Task: estimate the HSE result for substitutional Fe on the Ni site in Ta3Ni (space group Pm-3n, #223) (sublattice concentration 1/8).
Answer: energy of substitution 1.22 eV

Task: estimate the GGA-PBEsol result for LiAlS2 (space group I-42d, #122).
Answer: C44 33.00 GPa, Poisson's ratio from the Hill-averaged bulk and shear moduli 0.313, longitudinal wave speed cL in a polycrystal 6.068 km/s, transverse sound velocity vt of the polycrystalline aggregate 3.164 km/s and Debye characteristic temperature from elastic data 390.1 K

Task: estimate the GGA-PBEsol result for the (311) surface of L12 MnNi3 (space group Pm-3m) (6.3 Å film).
Answer: γ_surf 2.83 J m-2

Q: What does LDA give for the (110) surface of RhSn4 (space group Ccce) (8.3 Å film) (remark: doubtful: it includes the strain energy of another functional's geometry)?
A: The γ_surf is 0.93 J m-2.

Task: estimate the LDA result for a neutral Sn vacancy (next to 2 Se and 4 Te) in Sn2Ge5Se3Te4 (space group P1, #1) (28-atom supercell).
Answer: calculated energy gap between occupied and unoccupied states 0.000 eV

Q: What does GGA-PBEsol give for Ca2FeIrO6 (space group C2/m, #12) (remark: not the ground state)?
A: The D(E) averaged from about 0.4 eV below to about 0.4 eV above EF is 0.602 states/eV per atom, the spin polarization around the Fermi energy is -31.66 % and the largest local magnetic moment (spin contribution) is 1.960 μB.

Task: estimate the PET-OMAD-S (machine-learned potential) result for TiNb5Ta2C6 (space group Amm2, #38).
Answer: V/N 12.2 Å³/atom

Task: estimate the r²SCAN result for BaCaMgZn (space group F-43m, #216).
Answer: unit-cell edge length a 8.059 Å

Task: estimate the r²SCAN+D3(BJ) result for In2Ga2SSe3 (space group P1, #1).
Answer: unit-cell edge length a 3.820 Å, lattice parameter b 6.664 Å and lattice parameter c 16.91 Å

Task: estimate the LDA result for a neutral Se vacancy (4-fold site) in K3BiAs6Se12 (space group P-3, #147) (44-atom supercell).
Answer: calculated largest energy gap near the Fermi level 1.094 eV and calculated energy gap between occupied and unoccupied states 1.094 eV

Q: What does r²SCAN+rVV10 give for a neutral Co-on-Ga antisite (8-fold site) in Co4Ga3Sn (space group R-3m) (32-atom cell, from the pure elements) (remark: doubtful: it includes the strain energy of another functional's geometry)?
A: The E_form is 0.43 eV.

Q: What does r²SCAN give for substitutional Fe on the Pt site (next to 2 Ga, 8 Pt and 2 Ti) in TiPt6Ga (space group P4/mmm, #123) (sublattice concentration 1/24)?
A: The energy of substitution is 0.33 eV.

Task: estimate the r²SCAN+D3(BJ)-ATM result for ZrSn3Se8 (space group P2/m, #10).
Answer: V/N 26.6 Å³/atom

Q: What does HSE give for WSi5C5N (space group P1) (middle pair) (remark: doubtful: it includes the strain energy of another functional's geometry)?
A: The pairwise interaction energy ΔE_int (positive = repulsive) is -0.051 eV.

Task: estimate the r²SCAN result for a neutral As vacancy in CsRb2Au3As2 (space group R-3m, #166) (32-atom cell, chemical potentials of the pure elements) (remark: doubtful).
Answer: E_form 2.62 eV

Task: estimate the GGA-PBEsol result for a (010)-oriented surface of La2AlSi (space group Pmc21, #26) (18.2 Å thin film).
Answer: γ_surf 1.18 J m-2